Computed values

TiAl3 (titanium trialuminide) in I4/mmm, no. 139, Br in an interstitial position (Br_{i}), Br pushes one Al aside and takes its lattice position, HBr/H2 atmosphere at 1 bar of each gas, barring compound formation | r2SCAN+rVV10 on rescaled r2SCAN geometries (remark: not checked against measurements) | common logarithm of the equilibrium Br-to-host atom ratio in solid solution at 100 °C: -72.8 | common logarithm of the equilibrium Br-to-host atom ratio in solid solution at 400 °C: -42.4 | common logarithm of the equilibrium Br-to-host atom ratio in solid solution at 800 °C: -28.2